First-principles data

Q: What does GW (G₀W₀@r2SCAN) give for GaN (No. 223)?
A: The calculated band gap is 3.09 eV.
In experiments on GaN (P63mc), the band gap is 3.3 eV (298 K).

Task: estimate the DFT-HSE06 result for TaDyON2 (No. 33) (remark: 4f levels left out).
Answer: calculated band gap 2.52 eV